Within DFT (PBEsol), brownmillerite Sr2In2O5 (#46) (+1.2% equibiaxial strain in (100)) (remark: doubtful) is found to have a static k value of 14.2.
Al3GaPAs2Sb (P1) was studied in HSE06 hybrid DFT, where its volume equals 23.7 Å3/atom.
silica (SiO2) (#20) ([100]–[010] shear strain: +1.2%) was studied in MACE-MPA-0 (machine-learned potential), where its E_strain equals 0.158 meV atom⁻¹ and its shearing stress equals 0.259 GPa.
Within PET-OMAD-S (machine-learned potential), CuAu-ordered InGaP2 (P-4m2) is found to have a volume of 22.7 Å3/atom.